Q: What does r2SCAN+rVV10 give for the (101) surface of KSrCu2Te4 (I4mm)?
A: The surface energy γ is 0.44 J/m².

Q: What does DFT-r2SCAN give for the (20-21) surface plane of trigonal SrAs2O6 (P-31m, trigonal)?
A: The surface energy γ is 0.86 J/m².

Task: estimate the r2SCAN+rVV10 result for the (331) surface of In4SbP3 (P-43m) (remark: may be polar).
Answer: surface energy γ 0.86 J/m²

Q: What does DFT-r2SCAN give for the (11-20) surface plane of hexagonal Cs2I3O8(IO3) (P6_3, hexagonal)?
A: The surface energy γ is 0.23 J/m².

Q: What does r2SCAN+rVV10 give for the (011) surface plane of orthorhombic BaZn2O3 (Immm, orthorhombic) (remark: may be polar)?
A: The surface energy γ is 2.25 J/m².

Q: What does r2SCAN+rVV10 give for the (111) surface of CaGeSe2 (Pm)?
A: The surface energy γ is 0.53 J/m².

Task: estimate the DFT-r2SCAN result for the (100) surface plane of monoclinic Cu2ZnSiTe2Se2 (C2, monoclinic).
Answer: surface energy γ 0.36 J/m²

Task: estimate the DFT-r2SCAN result for the (30-1) surface plane of monoclinic Be2Sn2As3P (C2, monoclinic).
Answer: surface energy γ 0.91 J/m²

Task: estimate the DFT-r2SCAN result for the (112) surface of Zr2Zn (I4/mmm).
Answer: surface energy γ 1.81 J/m²

Q: What does r2SCAN+rVV10 give for the (001) surface plane of monoclinic BiTeS3 (P2_1/m, monoclinic) (remark: perhaps lowered by a distortion)?
A: The surface energy γ is 0.10 J/m².

Task: estimate the DFT-r2SCAN result for the (111) surface plane of monoclinic BaC2 (barium carbide) (C2/c, monoclinic).
Answer: surface energy γ 0.35 J/m²

Task: estimate the r2SCAN+rVV10 result for the (102) surface plane of monoclinic SnTe3 (P2_1/m, monoclinic).
Answer: surface energy γ 0.29 J/m²

Q: What does r2SCAN+rVV10 give for the (210) surface of Mg3CdSe4 (Pmn21)?
A: The surface energy γ is 0.55 J/m².

Task: estimate the DFT-r2SCAN result for the (100) surface plane of monoclinic Ba6Y2Ga4O15 (P2/c, monoclinic) (remark: perhaps lowered by a distortion).
Answer: surface energy γ 0.98 J/m²

Task: estimate the r2SCAN+rVV10 result for the (110) surface of AuGaTeS (Cc) (remark: may be polar).
Answer: surface energy γ 0.55 J/m²

Q: What does DFT-r2SCAN give for the (10-12) surface plane of hexagonal Ta2GeC (P6_3/mmc, hexagonal)?
A: The surface energy γ is 2.28 J/m².

Q: What does DFT-r2SCAN give for the (110) surface plane of orthorhombic Nb5Bi (Cmmm, orthorhombic)?
A: The surface energy γ is 1.70 J/m².

Task: estimate the DFT-r2SCAN result for the (010) surface plane of monoclinic Cs4RuO5 (C2, monoclinic).
Answer: surface energy γ 0.27 J/m²

Task: estimate the DFT-r2SCAN result for the (11-2) surface plane of monoclinic Sr2OsTaO6 (C2/m, monoclinic).
Answer: surface energy γ 1.35 J/m²

Task: estimate the DFT-r2SCAN result for the (010) surface plane of monoclinic ScHf5N5 (C2/m, monoclinic).
Answer: surface energy γ 1.68 J/m²

Task: estimate the r2SCAN+rVV10 result for the (100) surface of Sb2TeS2 (C2/m).
Answer: surface energy γ 0.18 J/m²

Task: estimate the DFT-r2SCAN result for the (001) surface plane of tetragonal LiAgO (I4/mmm, tetragonal).
Answer: surface energy γ 0.54 J/m²

Task: estimate the DFT-r2SCAN result for the (211) surface plane of cubic Ca6HfS8 (Fm-3m, cubic).
Answer: surface energy γ 0.97 J/m²

Task: estimate the DFT-r2SCAN result for the (100) surface plane of orthorhombic TbNiGa4 (Cmcm, orthorhombic) (non-spin-polarized).
Answer: surface energy γ 1.21 J/m²